First-principles data

GGA-PBEsol gives B11 TiCu (remark: not checked against measurements) a combined area of the spin-up and spin-down Fermi surfaces of 28.9 Å⁻², a mean Fermi velocity v_F of 4.24 ×10⁵ m/s and an electronic density of states at the Fermi energy, N(E_F) of 0.610 states/(eV atom). LAK on r2SCAN geometries gives a Ga atom (bonded to 4 O; 2.91 Å from the defect) at an O vacancy holding one H (charge +1; as H on metal; the missing O was bonded to 1 In and 3 Ga; nearest metals Ga at 2.0 Å, In at 2.3 Å, Ga at 2.4 Å, Ga at 2.9 Å and In at 3.6 Å) in a-InGaO (In:Ga = 1:5) (remark: such values missed their lab check; a learned potential made the glass) a ⁷¹Ga quadrupole coupling constant (C_Q) of 13.2 MHz. ωB97M-V//ωB97X-D3(BJ) predicts that the gas-phase dissociation InH3(NHMe2)⁺ (in loosely held pieces) → InH3 + HNMe2⁺ (remark: not checked against measurements) has a ΔE of dissociation at 0 K of 1.57 eV. binary-encounter-Bethe (BEB) theory on Hartree-Fock orbitals with an ωB97M-V threshold predicts that gaseous SiH2(OMe)2 (name: dimethoxysilane) (remark: not checked against measurements) has a total electron-impact ionization cross section at 12 eV of 0.133 Å², a total electron-impact ionization cross section at 15 eV of 0.901 Å², a total electron-impact ionization cross section at 20 eV of 3.10 Å², a total electron-impact ionization cross section at 30 eV of 7.01 Å², a total electron-impact ionization cross section at 50 eV of 10.6 Å² and a total electron-impact ionization cross section at 70 eV of 11.5 Å². ωB97M-V//ωB97X-D3(BJ) gives the gas-phase ion-pair dissociation e⁻ + GeF(OH) → Ge(OH)⁺ + F⁻ + e⁻ (remark: not checked against measurements) a 0 K thermochemical threshold energy of 9.11 eV. DD-PBE0 on HSE06 geometries gives a Zn-on-Ga antisite defect adjacent to a N dopant on an O site in indium gallium zinc oxide (P2/m) (Ga and Zn ordered in rows, charge +3, spin 1/2, on the O site with 1 Ga and 3 In at a mean 2.15 Å, about C1 symmetry, nucleus: In with 5 O at 2.05 to 2.27 Å and 1 N at 2.28 Å, 2.28 Å from the atom with the most spin) (remark: the isotropic part lacks core polarization) an A_iso(¹¹⁵In) of 56.1 MHz and an axial hyperfine parameter b for indium-115 (with A∥ = a + 2b) of 9.21 MHz. ωB97M-V//r2SCAN+rVV10 gives tris(acetylacetonato)iridium adsorbed on a full inhibitor layer of (dimethylamino)trimethylsilane (bound by SiMe3(NMe2) + H* → SiC3H9* + C2H7N; 2.8 per nm²) on amorphous SiO2 surface bearing 4.1 OH groups per nm² (cell footprint 1.45 nm²) (remark: not checked against measurements; crowded by its periodic images; one patch of a glass that a learned potential made; the slab has a lower form) an energy change on adsorption of the intact molecule (negative if bound) of -1.01 eV. RPBE//rev-vdW-DF2 gives AlH(CH3)* dissociation to Al(CH3)* + H* on the (110) face of the γ phase of TiAl, Al-terminated (remark: this method puts whole depositions too far uphill) a reaction energy for separately adsorbed reactants and products of -0.46 eV. r2SCAN+rVV10 predicts that the etch step (*Ge)GeH3 + H(g) → *Ge• + GeH4(g) (H• breaking the last Ge-Ge back bond; once the site has reacted with 2 H2) on (100) germanium with a 2×1 dimer reconstruction and every dimer atom singly H-terminated (computational cell spanning 1.28 nm² in the surface plane) (remark: this method missed its lab check on barriers; no saddle was found; semilocal DFT tends to lower or remove radicals' barriers) has an energy barrier measured from the path's initial state of 0.00 eV and a largest forward energy span between any two states of the reaction profile, including desorption of 0.26 eV. CCSD(T)//ωB97X-D3(BJ) predicts that gaseous CaI (name: calcium monoiodide) (remark: not checked against measurements) has a vertical IE of 5.99 eV, an IP_ad of 6.02 eV and an adiabatic EA of 1.44 eV. transition-state theory on HSE06-D3(BJ)//r2SCAN+rVV10 predicts that the reaction O-H* + Ru(EtCp)2 → O-Ru(EtCp)* + EtCpH (Ru(EtCp)2 = bis(ethylcyclopentadienyl)ruthenium) at a full inhibitor layer of ethanol (bound by EtOH + OH* → C2H5O* + H2O; 4.5 per nm²), less one molecule per cell, on hydroxylated (-111) surface of monoclinic ZrO2, with 4.5 bridging OH groups per nm² (at a gas pressure of 10 Pa, in a 1.33 nm² simulation cell) (remark: not checked against measurements; with estimated vibrations) has a log10(net TOF / s⁻¹) at 150 °C, without competing reactions of -19.8, a log10(net TOF / s⁻¹) at 250 °C, without competing reactions of -16.4 and a log10(net TOF / s⁻¹) at 350 °C, without competing reactions of -14.0. r2SCAN+rVV10 predicts that an unsupported 8-cation-layer (101) slab cleaved from ferroelectric o-HfO2 (Pca21) (biaxially strained by -3%, bare surfaces, polar axis [001], surface polarity assigned as cut) (remark: not checked against measurements; the film left that phase as it relaxed, and what it became depends on the search) has a mean cation q_Bader (cation layer 1 from the +P face) of 2.59 e, a mean cation q_Bader (cation layer 2 from the +P face) of 2.65 e, a mean cation q_Bader (cation layer 3 from the +P face) of 2.66 e, a mean cation q_Bader (cation layer 4 from the +P face) of 2.66 e, a mean cation q_Bader (cation layer 5 from the +P face) of 2.66 e and a mean cation q_Bader (cation layer 6 from the +P face) of 2.66 e. transition-state theory on optB88-vdW//r2SCAN+rVV10 gives HfI4 adsorbed on a full inhibitor layer of butanal (bound by butanal → C4H7O* + ½ H2; 3.8 per nm²) on bare Ru(0001) surface (cell footprint 1.57 nm²) (remark: not checked against measurements; it binds more strongly between the inhibitors; with estimated vibrations) an Arrhenius activation energy of molecular desorption at 250 °C of 0.63 eV, a 150 °C rate constant for desorption as the intact molecule, as log10(k/s⁻¹) of 10.2, a 250 °C rate constant for desorption as the intact molecule, as log10(k/s⁻¹) of 11.7 and a 350 °C rate constant for desorption as the intact molecule, as log10(k/s⁻¹) of 12.6. transition-state theory on r2SCAN+rVV10 predicts that the etch step (*Ge)2(*GeH)Si(OH) + HF(g) → (*Ge)2(*GeH)SiF + H2O(g) (HF replacing OH) on slab of Si0.5Ge0.5(100) with OH and H bonded to the Si and Ge atoms of each dimer, respectively, on alternating sides of the row (1.22 nm² slab cell, reaction at the Si with starting bonds of 1.66 Å to O and 2.39, 2.39 and 2.46 Å to Ge, of which the 1.66 Å one is cleaved) (remark: this method missed its lab check on barriers; one random arrangement of the alloy) has a log10 of the elementary-step rate per free surface site in s⁻¹ from the gas at p = 1 Torr and T = 250 °C of -2.3, a log10 of the elementary-step rate per free surface site in s⁻¹ from the gas at p = 1 Torr and T = 600 °C of -0.5, a log10 of the rate constant in s⁻¹ for passage from the adsorbed state through the TS at 25 °C of -6.5, a log10 of the rate constant in s⁻¹ for passage from the adsorbed state through the TS at 250 °C of 1.5 and a log10 of the rate constant in s⁻¹ for passage from the adsorbed state through the TS at 600 °C of 5.8. DD-PBE0 on HSE06 geometries predicts that a Ga vacancy adjacent to a Si dopant on a Ga site in α-gallium mononitride (charge +1, spin 3/2, about C1 symmetry, nucleus: Si with 4 N at 1.71 to 1.81 Å, part of the defect, 5.15 Å from the atom with the most spin) (remark: a state with opposed spins is lower; the ground state is unsure) has a Voronoi atomic spin population ρ of 0.000 electrons. r2SCAN+rVV10 predicts that polar orthorhombic (Pca2_1) HfO2, Y on 3.12% of cation sites, Gd on 3.12% of cation sites, compensating O vacancies on 1.56% of O sites (zero stress, single Hf30YGdO63 SQS, homogeneous polarization switching via Pbcm, O ions crossing the cation planes) has a mean anion–cation relative displacement of 0.700 Å and an effective charge per anion over the polarisation reversal path of -2.04 e. r2SCAN meta-GGA gives a Zn interstitial defect in cubic cadmium monosulfide (F-43m) a net atomic charge of Zn from Bader analysis, defect charge state +2 of 0.95 e. RPBE//rev-vdW-DF2 predicts that a layer of adsorbed CH3 on N-terminated ε-TaN(10-11) (1.12 nm² of surface per periodic cell) (remark: not checked against measurements; at best metastable in rev-vdW-DF2; a forced packing, past saturation) has a ΔE_ads per adsorbate (mean, 14.3 nm^-2, negative = exothermic) of -0.12 eV. transition-state theory on rev-vdW-DF2//r2SCAN+rVV10 gives the reaction Cl* + H* → HCl(g) (recombinative desorption) at neighbouring atoms of two dimers in one row (Si-Cl and Si-H) on Si(001)-(2×1) with H on the surrounding sites and one subsurface Sb atom right under the reaction site (cell cross-section 2.36 nm² parallel to the surface) (remark: r2SCAN+rVV10 missed its lab check on barriers; the products lie above the transition state) a common logarithm of the reaction rate constant over the barrier (s⁻¹) at T = 400 °C of 0.4, a common logarithm of the reaction rate constant over the barrier (s⁻¹) at T = 600 °C of 3.4, a common logarithm of the reaction rate constant over the barrier (s⁻¹) at T = 800 °C of 5.3 and a common logarithm of the reaction rate constant over the barrier (s⁻¹) at T = 1000 °C of 6.6. LAK gives NbIr (Pmma) (r2SCAN structure, axes b < c < a) a Sharvin conductance per unit area through the (111) plane of 0.986 ×10¹⁵ S/m². r2SCAN+rVV10//rev-vdW-DF2 predicts that C2H5 adsorbed on (111)-oriented, Al/Sc-terminated Al3Sc after predeposition of 13.8 Al atoms per nm² (1.16 nm² of surface per periodic cell) (remark: the same calculation in rev-vdW-DF2 missed its lab check on clean surfaces) has a formation energy relative to CH4(g) and H2(g) of 1.18 eV and a shift in adsorption energy vs. the clean surface (positive if weaker) of 0.18 eV. PBE0-D3(BJ)//ωB97X-D3(BJ) predicts that the gas-phase ion-pair dissociation e⁻ + PtCl3 → PtCl2⁺ + Cl⁻ + e⁻ (remark: not checked against measurements) has a 0 K thermochemical threshold energy of 8.79 eV. r2SCAN+rVV10 gives a surface Si atom (bonded to 4 Ti and 3 Si, and to Ga of the adsorbate; level with the adsorbate-free surface's top heavy atom) beside reacted GaMe3 (split into C2H6Ga (on Si and Ti) and CH3 (on Si and Ti)) on bare C54-TiSi2(001) (coverage 0.64 per nm²) (remark: the thin slab distorts; the surface is metastable, as it has a lower form; other products may be lower) a d_min(Si–Ti) of 2.54 Å, a maximum bond distance r_max(Si–Ti) of 2.90 Å, a min. Si-Si bond distance of 2.57 Å, a longest Si-Si bond distance of 2.61 Å and a silicon–gallium bond distance to the adsorbate of 2.42 Å. RPBE gives a single Cu adatom on Zn-substituted W(110) (Zn in 1/4 of the top layer) (remark: not checked against measurements; the added element's arrangement is assumed) a ΔE_hop, easy direction of 0.480 eV and an energy barrier for the exchange mechanism with a surface atom of 0.652 eV.